Calculated properties

Q: What does DFT-r2SCAN give for CaRuGe [P4/nmm, #129]?
A: The calcium 3d density of states at the Fermi energy per eV per calcium atom is 0.14, the ruthenium 4d density of states at the Fermi energy per eV per ruthenium atom is 0.48, the germanium 4s density of states at the Fermi energy per eV per germanium atom is 0.016 and the germanium 4p density of states at the Fermi energy per eV per germanium atom is 0.27.